Computed values

With PBE, we obtain for a sheet of Sn2Si2S4TeSe3 an E<sub>mix</sub> (reference: SnSiS<sub>2</sub>Se<sub>2</sub> and SnSiS<sub>2</sub>Te<sub>2</sub> sheets of the same type) of 7.248 meV per atom.